Calculated properties

aqueous conversion of [Co(C3H2O4)2(H2O)2]⁻ (octahedral, singlet, ligand bound by 4 carboxyl O) to [Co(C3H2O4)2(H2O)2]⁻ (octahedral, quintet, ligand bound by 4 carboxyl O), ligand, in any protonation state: malonate
functional: LC-ωPBE-D3(BJ)/SMD//B3LYP-D4 with no outer waters
remark: not checked against measurements
standard Gibbs energy change at 25 °C: 53.3 kJ/mol

aqueous conversion of [MoO2(C7H4O3)(OH)(H2O)]⁻ (octahedral, singlet, ligand bound by 1 carboxyl O and 1 phenolic O) to [MoO3(C7H5O3)(H2O)]⁻ (trigonal bipyramidal, singlet, ligand bound by 1 carboxyl O, protonated at phenolic O), balanced by liquid water; ligand, in any protonation state: salicylate
functional: ωB97M-V/SMD//B3LYP-D4 with 12 explicit outer waters and a learned potential's vibrations
remark: not checked against measurements; unsure by about 10 kJ/mol
standard Gibbs energy change at 25 °C: 1.0 kJ/mol

aqueous conversion of [Ce(CO3)(H2O)7]⁺ (capped square antiprismatic, doublet, ligand bound by 2 O) to [Ce(CO3)(H2O)6]⁺ (dodecahedral, doublet, ligand bound by 2 O), balanced by liquid water; ligand, in any protonation state: carbonate
functional: PBE0-D3(BJ)/SMD//B3LYP-D4 with no outer waters
remark: not checked against measurements
standard Gibbs energy change at 25 °C: -5.6 kJ/mol

aqueous conversion of [Sn(H2PO4)2(H2O)] (trigonal pyramidal, singlet, ligand bound by 2 phosphoryl O, protonated at phosphoryl O ×4) to [Sn(H2PO4)2(H2O)2] (seesaw, singlet, ligand bound by 2 phosphoryl O, protonated at phosphoryl O ×4), balanced by liquid water; ligand, in any protonation state: phosphate
functional: ωB97M-V/SMD//B3LYP-D4 with 12 explicit outer waters and a learned potential's vibrations
remark: not checked against measurements; unsure by about 10 kJ/mol
standard Gibbs energy change at 25 °C: 7.0 kJ/mol

aqueous conversion of [Ba(C3H3O4)(H2O)8]⁺ (capped square antiprismatic, singlet, ligand bound by 1 carboxyl O, protonated at carboxyl O) to [Ba(C3H3O4)(H2O)6]⁺ (dodecahedral, singlet, ligand bound by 2 carboxyl O, protonated at carboxyl O), balanced by liquid water; ligand, in any protonation state: malonate
functional: r2SCAN-D4/SMD//B3LYP-D4 with no outer waters
remark: not checked against measurements
standard Gibbs energy change at 25 °C: -12.4 kJ/mol

aqueous conversion of [Bi(C6H4O2)(OH)(H2O)2] (roughly square pyramidal, singlet, ligand bound by 2 phenolic O) to [Bi(C6H4O2)(OH)] (trigonal pyramidal, singlet, ligand bound by 2 phenolic O), balanced by liquid water; ligand, in any protonation state: catecholate
functional: r2SCAN-D4/SMD//B3LYP-D4 with no outer waters
remark: not checked against measurements
standard Gibbs energy change at 25 °C: 0.3 kJ/mol

aqueous conversion of [CeF3(OH)(H2O)3]⁻ (capped octahedral, doublet) to [CeF3(OH)(H2O)2]⁻ (trigonal prismatic, doublet), equation balanced using liquid H2O
functional: ωB97M-V/SMD//B3LYP-D4 with 12 explicit outer waters and a learned potential's vibrations
remark: not checked against measurements; unsure by about 10 kJ/mol
standard Gibbs energy change at 25 °C: 15.0 kJ/mol

the aqueous conversion of [Co(C6H6O7)(H2O)3]⁺ (octahedral, singlet, ligand bound by 1 alcohol OH and 2 carboxyl O, protonated at carboxyl O and coordinated alcohol O) to [Co(C6H7O7)(OH)(H2O)2]⁺ (octahedral, quintet, ligand bound by 1 alcohol OH and 2 carboxyl O, protonated at carboxyl O ×2 and coordinated alcohol O), balanced by liquid water; ligand, in any protonation state: citrate
functional: r2SCAN-D4/SMD//B3LYP-D4 with no outer waters
remark: not checked against measurements; a species may have a lower form
standard Gibbs energy change at 25 °C: 63.9 kJ/mol